Computed values

Formula  Space group  Case  Method  Remark  Result
KLu2FeO6  R-3  -  CHGNet 0.3.0+D3(BJ) (machine-learned potential)  -  volume 13.8 Å³ per atom
AgAlSiTe4  No. 82  -  DFT-HSE06  -  calculated Eg (direct) 2.417 eV
Cu2Al3  No. 164  -  DFT-r2SCAN  -  D(E) averaged from about 0.2 eV below to about 0.2 eV above EF 0.208 states/eV per atom; direction-averaged Drude plasma frequency 6.196 eV; ab-plane unscreened plasma frequency 6.392 eV; bare c-axis plasma frequency ωp,c 5.783 eV; direction-averaged ρλ 13.95 10⁻¹⁶ Ω m²; bulk resistivity × MFP, basal plane 13.31 10⁻¹⁶ Ω m²
Pb2FeO2F2  I4/mmm  -  LDA+U  -  magnetic moment 0.57 μB per atom
SrPb5Te6  C2/m  +3% biaxial strain in the (010) plane  DFT-PBEsol  -  total energy per atom referenced to zero strain 14.28 meV/atom; average in-plane stress (σxx + σyy)/2 (tensile > 0) 2.140 GPa
Cs2BaCd2Se4  No. 12  uniaxial strain ε = +3.6% along [100]  DFT-r2SCAN  -  static relative permittivity 10.4
IrNiSn4  P4/mmm  -  DFT-PBEsol  -  lowest Γ-point phonon frequency excluding acoustic modes (imaginary reported as negative) 81.37 cm⁻¹; phonon resistivity ρph perpendicular to c at T = 300 K 12.14 uOhm cm; phonon-limited resistivity along the c axis at 300 K 15.97 uOhm cm; electron-phonon coupling strength λ 0.270; electronic mean free path at T = 300 K 13.72 nm
YB2C2  No. 140  -  DFT-PBEsol  -  D(E) averaged from about 0.2 eV below to about 0.2 eV above EF 0.166 states/eV per atom
MgPd5As  No. 123  -  DFT-r2SCAN  -  lowest Γ-point phonon frequency excluding acoustic modes (imaginary reported as negative) 89.99 cm⁻¹
Cu2CdZrS2Se2  No. 42  -  WC  doubtful  directionally averaged hole effective mass (harmonic mean) 1.054 m₀
ordered Sc0.6Al0.4N  No. 166  -  DFT-r2SCAN  -  volume 10.1 Å³ per atom
ZrSi7  No. 225  -  DFT-r2SCAN  -  density ρ 3.985 g/cm3; nearest-neighbor distance averaged over all atoms 2.768 Å; lattice constant a 7.828 Å; mean bond length between the Si site and its 12 nearest neighbours 2.768 Å
K2TeI6  No. 225  -  EV93  doubtful  directionally averaged hole effective mass (harmonic mean) 1.582 m₀
Cd4MgS4Se  No. 160  -  DFT-PBEsol  -  elastic stiffness coefficient c13 41.16 GPa; elastic stiffness coefficient c33 92.29 GPa; elastic stiffness coefficient c44 14.79 GPa; Poisson's ratio (Voigt–Reuss–Hill average) 0.366; longitudinal wave speed cL in a polycrystal 4.227 km/s; S-wave velocity of the polycrystalline material 1.945 km/s
NiCuTe  No. 216  -  r2SCAN+rVV10  -  D(E) averaged from about 0.2 eV below to about 0.2 eV above EF 0.500 states/eV per atom; mean Fermi speed 6.212 10⁵ m/s; direction-averaged Drude plasma frequency 5.736 eV; direction-averaged ρλ 9.709 10⁻¹⁶ Ω m²
Hf2ZrSe3Te3  No. 157  -  DFT-r2SCAN  -  D(E) averaged from about 0.4 eV below to about 0.4 eV above EF 0.165 states/eV per atom
Ba2TaO4  No. 139  at 2 GPa  HSE12  without LO-TO splitting  highest Γ-point phonon frequency 555 cm⁻¹
LaYO3  No. 187  -  DFT-PBEsol  without LO-TO splitting  highest Γ-point phonon frequency 608 cm⁻¹
Cu2InGaS4  No. 82  -  WC  -  volume 19.9 Å³ per atom
cubic double perovskite Ba2ScTaO6  -  -  r2SCAN+D3(BJ)-ATM  -  volume 13.9 Å³ per atom
LaMoGeN  No. 129  -  DFT-HSE06  -  volume 17.5 Å³ per atom
IrCu2Al  No. 216  -  HSE12s  -  incompressibility 181 GPa
YAgTe2  No. 156  -  CAM-B3LYP  -  calculated Eg (direct) 5.017 eV
YVO4  No. 63  -  SCAN  doubtful: it includes the strain energy of another functional's geometry  heat of formation -3.28 eV atom⁻¹